DFT results

Sr₂NiCu (space group P6₃/mmc) by DFT-PBEsol -> second-order elastic constant C33 33.37 GPa, second-order elastic constant C44 5.03 GPa, Poisson's ratio (Hill) 0.317, polycrystalline longitudinal sound velocity 3.097 km s⁻¹, transverse elastic wave velocity in the polycrystal 1.604 km s⁻¹, ΘD (elastic) 174.4 K
Sr₃BiS₄ (space group I4/mmm) by r2SCAN+SOC (remark: doubtful: it includes the strain energy of another functional's geometry) -> formation energy per atom -1.88 eV per atom
Cd6S5Se (space group P1), Te substituting for S (site 5 of 5), 1 in 10 by PBEsol0 -> calculated maximum bandgap in the neighbourhood of the Fermi energy 2.432 eV, calculated gap between the highest occupied and lowest unoccupied levels 2.432 eV
InGeTe3 (space group P21/m), (100) surface, 11.1 Å film by DFT (LDA) -> WF 4.96 eV
WMoSe₂Te₂ (space group Pmm2), neutral Te vacancy (next to 3 Mo), simulation box of 24 atoms by r2SCAN+rVV10 -> average outward breathing displacement of the defect's nearest neighbours -0.074 Å, greatest distance moved by any host atom 0.106 Å
BaAuSbTe₃ (space group P2₁/m), substitutional As on the Te site (next to 1 Au and 2 Sb), 1 out of 12 by DFT-r2SCAN -> unit-cell edge length a 9.366 Å, lattice parameter b 4.454 Å, mean dopant–neighbour distance over the 3 closest atoms 2.694 Å
ZrWAg (space group P4/nmm) by BEEF-vdW -> mean density of states in a window of roughly ±0.4 eV centred on EF 0.650 states/eV per atom
Hf₅MoCu₂ (space group Fmmm) by MACE-MPA-0 (machine-learned potential) (remark: doubtful: it relaxed to a cell whose proportions differ from the given one's by over 8%) -> V/N 18.7 A^3/atom
GaSBr (space group Pmn2₁) by rVV10 -> calculated Eg 1.67 eV
CaSc2Pd2 (space group P4/mbm), (100) surface, 7.8 Å film by DFT-HSE06 -> calculated Eg 0.00 eV
Hf5Ru4Co (space group P4/mmm) by BEEF-vdW (remark: doubtful: it includes the strain energy of another functional's geometry) -> formation energy per atom -0.72 eV per atom
HfZrVS6 (space group Cm), sheet, 2 layers by DFT (LDA) -> mean density of states in a window of roughly ±0.2 eV centred on EF 0.492 states/eV per atom, spin polarization around the Fermi energy 98.61 %, largest on-site spin moment 0.994 μB
La₂PtSe (space group P6₃/mmc), neutral Se vacancy, simulation box of 32 atoms by rev-vdW-DF2 -> mean density of states in a window of roughly ±0.4 eV centred on EF 0.726 states/eV per atom
Hf4IrAs (space group P4/mcc), (101) surface, 8.4 Å film by MS-PBEl -> mean density of states in a window of roughly ±0.2 eV centred on EF 0.875 states/eV per atom
In₃Al₃N₄P₂ (space group P1), substitutional Ge on the P site (next to 4 Al), 1 out of 4 by DFT-r2SCAN -> unit-cell edge length a 3.430 Å, lattice parameter b 5.939 Å, lattice constant c 9.566 Å, mean dopant–neighbour distance over the 4 closest atoms 2.438 Å, per-atom volume change ΔV/V0 0.886 %
Ru₄RhAl₅ (space group P4/m) by SevenNet-l3i5 (machine-learned potential) (remark: without LO-TO splitting) -> ω_max(Γ) 343 cm⁻¹